Simulation summary

Within r2SCAN, ScBeAlC2 (P3m1) is found to have a volume of 10 Å³ per atom.

Ta6NiRh (Pm-3, #200) was studied in r2SCAN, where its volume equals 17 Å³ per atom.